Computed values

Formula & Functional & Remark & Energy change of the surface reaction, each species adsorbed on its own [eV] \\
\hline
surface reaction H$_{2}$O_ads → OH_ads + H_ads on single-crystal Rh(100) & r2SCAN+rVV10//rev-vdW-DF2 & not checked against measurements & -0.44 \\